- cubic potassium thioantimonate (I4̄3m, no. 217): r²SCAN theoretical Kane energy of the transition across the least direct gap 0.00 eV
- orthorhombic Cd₂BF₄As (P2₁2₁2₁, no. 19): r2SCAN+rVV10 theoretical Kane energy of the transition across the least direct gap 1.99 eV
- tetragonal YSr₃SbTe₃ (P4/mmm, no. 123): r2SCAN+rVV10 theoretical Kane energy of the transition across the least direct gap 1.97 eV
- WMoSe4 (Pmma): r2SCAN+D4 theoretical Kane energy of the transition across the least direct gap 0.23 eV, theoretical height of the onset of absorption above the band gap 0.45 eV
- hexagonal sodium tantalum telluride (NaTaTe₂) (P6₃/mmc, no. 194): r2SCAN+rVV10 theoretical Kane energy of the transition across the least direct gap 2.69 eV
- orthorhombic TiSb₂O₅ (Pbcn, no. 60): r²SCAN theoretical Kane energy of the transition across the least direct gap 0.00 eV
- MgTa2S4 (Imm2): r²SCAN theoretical Kane energy of the transition across the least direct gap 0.00 eV, theoretical height of the onset of absorption above the band gap 1.30 eV
- hexagonal boron sulfide (P6₃/m, no. 176): r2SCAN+rVV10 theoretical Kane energy of the transition across the least direct gap 1.34 eV
- AsSeI (P3m1): r2SCAN+rVV10 theoretical Kane energy of the transition across the least direct gap 2.22 eV
- tetragonal intermetallic MgTi₂Rh₂Sn₂ (I4̄2d, no. 122), gap: G0W0, wavelength: 589, thickness: 30: r²SCAN theoretical Kane energy of the transition across the least direct gap 0.01 eV
- Ca4Hg3Zn4F18 (P-1): r²SCAN theoretical Kane energy of the transition across the least direct gap 3.54 eV
- orthorhombic Sb₈O₁₁ (Imm2, no. 44): r²SCAN theoretical Kane energy of the transition across the least direct gap 0.10 eV
- hexagonal Zn₂Cs₂AsP (P6̄m2, no. 187): r2SCAN+rVV10 theoretical Kane energy of the transition across the least direct gap 2.36 eV
- Rb2SnAs2 (Ibam): r2SCAN+rVV10 theoretical Kane energy of the transition across the least direct gap 0.00 eV
- vacancy-ordered double perovskite rubidium hexaiodoplatinate: r2SCAN+rVV10 theoretical Kane energy of the transition across the least direct gap 0.00 eV, theoretical height of the onset of absorption above the band gap 0.72 eV
- monoclinic sodium calcium niobium sulfide (NaCa₄Nb₃S₁₂) (P2₁/c, no. 14), gap: HSE06, wavelength: 589, thickness: 500: r²SCAN theoretical Kane energy of the transition across the least direct gap 0.13 eV
- tetragonal AuSrTeF (P4/nmm, no. 129): r2SCAN+rVV10 theoretical Kane energy of the transition across the least direct gap 2.21 eV
- Hg2In4SeS7 (R3m), gap: HSE06, wavelength: 589, thickness: 500: r²SCAN theoretical Kane energy of the transition across the least direct gap 1.94 eV
- Li2Cd3SiAs4 (I-42m): r²SCAN theoretical Kane energy of the transition across the least direct gap 6.93 eV, theoretical height of the onset of absorption above the band gap 0.23 eV
- foordite (tin niobate): r²SCAN theoretical Kane energy of the transition across the least direct gap 0.28 eV
- rhombohedral silver copper gallium oxide (AgCuGa₂O₄) (R3̄m, no. 166): r²SCAN theoretical Kane energy of the transition across the least direct gap 0.00 eV
- tetragonal barium titanium oxide (Ba₃Ti₂O₇) (I4/mmm, no. 139): r²SCAN theoretical Kane energy of the transition across the least direct gap 0.42 eV
- cesium silver antimony chloride double perovskite (Fm3̄m, no. 225), gap: HSE06, wavelength: 589, thickness: 500: r2SCAN+rVV10 theoretical Kane energy of the transition across the least direct gap 2.27 eV
- monoclinic CuNaCO₃ (P2₁/m, no. 11): r2SCAN+rVV10 theoretical Kane energy of the transition across the least direct gap 0.00 eV